hexagonal Zr3RhIn3Ge2 (space group P-62m) / LDA / electronic density of states near the Fermi level (within about 0.2 eV): 0.853 states/eV per atom